Simulation summary

## Ra2NpO2(PO4)2 (C2/m)
r²SCAN results
computed energy gap: 1.49 eV

## Sc6BS5 (C2/m)
r²SCAN results
plasma frequency: 4.21 eV
v_F,rms: 5.57 ×10⁵ m/s
bulk resistivity × electron mean free path: 15.9 ×10⁻¹⁶ Ω m²
minimum plasma frequency: 4.10 eV
highest plasma frequency ω_p in any direction: 4.33 eV
resistivity × MFP along the best axis: 14.8 ×10⁻¹⁶ Ω m²

## La4AuAl12 (Im-3m)
r²SCAN results
volume-normalised absorption cross-section of a small spherical particle in water over 400–700 nm: 12 μm²/μm³
volume-normalised absorption cross-section of a small spherical particle in water over 700–1350 nm: 3.9 μm²/μm³

## MoWCrO6 (P-31c)
r2SCAN+U results
average Bader charge of Cr: 1.87 e
average Bader charge of W: 3.18 e
average Bader charge of Mo: 2.12 e
average Bader charge of O: -1.20 e

## ScCu2S3 (C2/m)
r²SCAN results
3d-projected electron count per Cu site in the occupied bands: 9.6
occupied Cu 3d band centre relative to E_F: -2.35 eV
3d-projected electron count per Sc site in the occupied bands: 1.7
3p-projected electron count per S site in the occupied bands: 4.8
occupied S 3p band centre relative to E_F: -3.18 eV

## VPaKO5 (C2/c)
r²SCAN results
absolute value of the spin moment μ_S at the V site (SOC included): 0.68 μ_B
total spin magnetization with SOC: 0.99 μB per formula unit

## Pt4ScLa2Si3 (P-4m2)
r²SCAN results
wavelength of the reflectance dip: 390 nm
R_min at the reflectivity dip: 34 %

## Ga3AgY4 (P4/mmm)
r²SCAN results
Y 4d partial density of states at the Fermi level per eV per Y atom: 0.77
Ag 4d partial density of states at the Fermi level per eV per Ag atom: 0.065
Ga 4s partial density of states at the Fermi level per eV per Ga atom: 0.021
Ga 4p partial density of states at the Fermi level per eV per Ga atom: 0.18

## Bi3SbAs4 (Pm-3m), 121Sb Mössbauer spectrum
r2SCAN+rVV10 results
δ_IS (Sb, rel. to InSb): -4.36 mm/s
antimony nuclear quadrupole coupling e²Qq: 0.00 mm/s

## AuPtPd3 (P21/c)
r²SCAN results
resistivity–mean free path product along the worst axis: 13.2 ×10⁻¹⁶ Ω m²
transport spin polarization P_t: 39 %

## MnLiP2S6 (C2/c)
HSE results
computed energy gap: 1.16 eV

## Bi2Ir (P21/c)
r2SCAN+rVV10 results
450 nm reflectance: 55 %
550 nm reflectance: 53 %
633 nm reflectance: 51 %
650 nm reflectance: 51 %

## In2Rh2Mg7 (Immm)
r²SCAN results
remark: metallic, and in good metals electrons carry most of the heat
K/μ: 2.32
longitudinal elastic wave velocity (v_l): 4.51 km s⁻¹
transverse sound velocity: 2.36 km s⁻¹
Debye velocity: 2.64 km s⁻¹
T_D: 291 K
minimum phonon thermal conductivity: 0.70 W/(m·K)

## LaMg2Au2Ge2 (R-3m)
r²SCAN results
electric field gradient V_zz at La: 4.36 ×10²¹ V/m²
EFG asymmetry parameter η at the La site: 0.00
size of the La NMR quadrupolar coupling C_Q: 21.7 MHz
highest nuclear quadrupole resonance frequency of lanthanum: 4.65 MHz
electric field gradient V_zz at Mg: 1.08 ×10²¹ V/m²
EFG asymmetry parameter η at the Mg site: 0.00

## SrOHI (C2/m)
r2SCAN shifted to the HSE06 gap results
refractive index at 589 nm at 10° to the c axis: 1.83
refractive index at 589 nm for light polarized along b: 1.84
RI at 589 nm (almost normal to the bc plane): 1.86

## Y2Hf4Al3C3 (C2/c)
r²SCAN results
electric field gradient V_zz at Y: 5.00 ×10²¹ V/m²
EFG asymmetry parameter η at the Y site: 0.19

## Al3CuP2Se2 (P-4m2)
r2SCAN with spin–orbit coupling results
valence-band spin splitting: 1 meV
valence-band spin-splitting coefficient α: 0.08 eV Å
conduction-band spin splitting: 0.00 meV

## Cu3PdCa2As4 (P-4m2)
r²SCAN results
average Bader volume of Ca: 13.8 Å^3
average Bader volume of Pd: 19.6 Å^3
average Bader volume of Cu: 14.3 Å^3
average Bader volume of As: 22.4 Å^3

## Co3RuIr12 (P4/mmm)
r²SCAN results
3d-projected electron count per Co site in the occupied bands: 7.6
occupied Co 3d band centre relative to E_F: -2.86 eV
4d-projected electron count per Ru site in the occupied bands: 7.2
occupied Ru 4d band centre relative to E_F: -3.56 eV
5d-projected electron count per Ir site in the occupied bands: 7.9
occupied Ir 5d band centre relative to E_F: -3.74 eV

## SnRh5Ca2Si2 (P4/mbm)
r²SCAN results
resistivity–mean free path product along the worst axis: 61.9 ×10⁻¹⁶ Ω m²

## Pt4Mg5Ge (P4/mmm)
r²SCAN results
volume-normalised absorption cross-section of a small spherical particle in water over 400–700 nm: 19 μm²/μm³
volume-normalised absorption cross-section of a small spherical particle in water over 700–1350 nm: 2.4 μm²/μm³

## V4O3F5 (Cm)
r2SCAN+U results
Curie point T_c: 150 K
T_ord (mean field): 765 K
Curie–Weiss θ: 732 K
total magnon bandwidth W_mag: 333 meV

## MoNi2B4 (Immm)
r²SCAN results
imaginary part of the interband dielectric function at 3 eV: 15
imaginary part of the interband dielectric function at 5 eV: 11

## Al2Fe3Si3 (P-1)
r²SCAN results
distance between the nearest iron and silicon atoms: 2.20 Å
distance between the nearest iron and aluminum atoms: 2.38 Å

## ZrAg3Y3Te8 (R-3m)
r2SCAN+rVV10 results
average electron effective mass: 0.65 m_0

## RhPdRbF6 (Imma)
r²SCAN results
4p-projected electron count per Rb site in the occupied bands: 6.0
mean energy of the filled rubidium 4p states measured from the valence band edge: -9.75 eV
4d-projected electron count per Pd site in the occupied bands: 8.3
mean energy of the filled palladium 4d states measured from the valence band edge: -1.95 eV
4d-projected electron count per Rh site in the occupied bands: 7.1
mean energy of the filled rhodium 4d states measured from the valence band edge: -2.20 eV

## Tl4SBrF (P21/m)
r2SCAN+rVV10 results
energy above the hull (EAH): 50 meV atom⁻¹
atomization energy per atom: 3.07 eV/atom
ρ_calc: 8.04 g cm⁻³
E_form (SOC): -0.867 eV/atom

## C6H16Br6N4O4Re (P-1)
r2SCAN+rVV10 results
electron effective mass for density of states calculations: 3.8 m_0
CB effective density of states at room temperature: 1.9e+20 cm⁻³
separation between the lowest conduction band and the next one of the same spin: 0.01 eV
E_CBM(opposite spin) − E_CBM: 0.47 eV
effective hole mass: 6.4 m_0
hole DOS effective mass: 5.1 m_0

## MnSn2S4 (Cmmm)
r²SCAN results
distance between the nearest manganese and sulfur atoms: 2.56 Å
distance between the nearest tin and sulfur atoms: 2.64 Å

## Hf3Rh2PdGaAl2 (Amm2)
r²SCAN results
size of the Al NMR quadrupolar coupling C_Q: 4.95 MHz
highest nuclear quadrupole resonance frequency of aluminum: 1.43 MHz

## Ga3Ru2Mg3 (P-62m), Mössbauer signal from 99Ru nuclei
r²SCAN results
δ_IS (Ru, rel. to Ru metal): -0.53 mm/s
ruthenium nuclear quadrupole coupling e²Qq: -0.28 mm/s
electric field gradient V_zz at Ru: -3.58 ×10²¹ V/m²
EFG asymmetry parameter η at the Ru site: 0.00

## C15H21BrO (P21)
r2SCAN+rVV10 results
heat of formation: -0.12 eV/atom